Computed values

r2SCAN+rVV10 gives the reaction Ru(tmm)(CO)3 → Ru(tmm)(CO)2* + CO* (Ru(tmm)(CO)3 = tricarbonyl(trimethylenemethane)ruthenium) at a full inhibitor layer of benzoic acid (bound by PhCOOH → C7H5O2* + ½ H2; 5.6 per nm²), less one molecule per cell, on bare TiN(100) surface (A = 1.78 nm² per cell) (remark: not checked against measurements; from a constrained structure, not a true saddle; other bonds change too) a transition-state energy (relative to the separated reactants) of 3.64 eV, an activation barrier (from the adsorbed state) of 4.07 eV and a shift of the transition-state energy by the inhibitor (inhibited less uninhibited surface, each at its best site) of 4.41 eV.
r2SCAN+rVV10 gives the reaction [C6H5N]H* + SiH3(NiPr2) → [C6H5N]SiH3* + HNiPr2 (SiH3(NiPr2) = (diisopropylamino)silane) at a full inhibitor layer of aniline (bound by aniline → C6H6N* + ½ H2; 2.7 per nm²) on pristine W(110) (A = 1.48 nm² per cell) (remark: not checked against measurements; an unconfirmed saddle; other bonds change too; the true top may be higher) a transition-state energy (relative to the separated reactants) of -1.25 eV and an activation barrier (from the adsorbed state) of 0.55 eV.
HSE06-D3(BJ)//r2SCAN+rVV10 predicts that the reaction O-[C3H9Si]* + GaMe3 → O-GaMe2* + [C3H9Si]Me (GaMe3 = trimethylgallium) at a full inhibitor layer of (dimethylamino)trimethylsilane (bound by SiMe3(NMe2) + H* → SiC3H9* + C2H7N; 2.5 per nm²), less one molecule per cell, on non-crystalline HfO2 with 6.7 surface OH groups per square nanometer (A = 1.19 nm² per cell) (remark: not checked against measurements; one patch of a glass that a learned potential made) has a transition-state energy (relative to the separated reactants) of 1.23 eV, an activation barrier (from the adsorbed state) of 2.40 eV, a reaction energy (from the separated reactants to the adsorbed products) of -0.30 eV and a reaction energy (from the separated reactants to the separated products) of 0.26 eV.
rev-vdW-DF2//r2SCAN+rVV10 gives the reaction Cu(hfac)2 → Cu(hfac)* + hfac* (Cu(hfac)2 = bis(hexafluoroacetylacetonato)copper) at a full inhibitor layer of (dimethylamino)trimethylsilane (bound by SiMe3(NMe2) → SiC5H14N* + ½ H2; 1.9 per nm²), less one molecule per cell, on bare Ru(0001) (1.57 nm² cell) (remark: not checked against measurements; from a constrained structure, not a true saddle) a transition-state energy (relative to the separated reactants) of -3.79 eV and a shift of the transition-state energy by the inhibitor (inhibited less uninhibited surface, each at its best site) of -0.02 eV.
r2SCAN+rVV10 predicts that the reaction Hf(NMe2)4 → Hf(NMe2)3* + NMe2* (Hf(NMe2)4 = tetrakis(dimethylamido)hafnium) at a full inhibitor layer of butanethiol (bound by BuSH → C4H9S* + ½ H2; 5.9 per nm²) on pristine Cu(100) (A = 1.01 nm² per cell) (remark: not checked against measurements; a surface atom is drawn up, over an unknown barrier; from a constrained structure, not a true saddle; its electronic state is in doubt) has a transition-state energy (relative to the separated reactants) of 3.46 eV and an activation barrier (from the adsorbed state) of 4.17 eV.